First-principles data

At the r2SCAN+rVV10 level, a free-standing (110) film of 8 cation layers cut from polar orthorhombic (Pca21) Hf0.5Zr0.5O2 (polar axis c, Hf and Zr in alternate planes, with 3 × (O replaced by NH) on each face per 37 Å² cell) (remark: not checked against measurements) shows a specific surface energy (mean of both faces, relative to the crystal and free NH3 and H2O at 0 K) of 3.4 J m⁻², a ΔE vs. bulk m-phase (P21/c) and free NH3 and H2O at 0 K of 1005.4 meV per cation, an E(parent bulk) − E(monoclinic P21/c bulk) of 39.3 meV per cation and a formation energy per NH replacing one O of the pristine slab, using NH3 and producing H2O (negative if favorable) of 1.073 eV.
At the PBEsol on r2SCAN+rVV10 geometries level, an isolated slab with 5 metal-atom layers built from bulk non-polar Pbcn HfO2 in the (111) orientation (indexing cell: 4.9 × 5.7 × 5.2 Å, surface substitution: O → 2 F, count on each face: 2 per 48 Å² cell) (remark: not checked against measurements) shows a specific surface energy (mean of both faces, relative to the crystal and free HF and H2O at 0 K) of -0.2 J m⁻², a ΔE vs. bulk m-phase (P21/c) and free HF and H2O at 0 K of 79.5 meV per cation, an E(parent bulk) − E(monoclinic P21/c bulk) of 133.1 meV per cation, an E(products) − E(reactants) per O replaced by 2 F when the clean slab reacts with HF and liberates H2O of -2.327 eV and an absolute vacuum-level difference between the two surfaces of 0.00 eV.
At the LDA on r2SCAN+rVV10 geometries level, a free-standing (110) slab of monoclinic (P21/c) ZrO2 with 10 cation layers (clean surface) (remark: not checked against measurements) shows a specific surface energy (mean of both faces) of 1.6 J m⁻², an energy with respect to the bulk monoclinic (P21/c) phase of 376.6 meV per cation and an absolute vacuum-level difference between the two surfaces of 0.00 eV.